adsorbed RhF5 on Rh(111)
functional: rev-vdW-DF2
minimum Rh(ads)-Rh(surf) bond distance: 2.62 angstrom
minimum adsorbate–surface F–Rh distance: 2.11 angstrom
longest Rh-F bond length in the adsorbate: 2.01 angstrom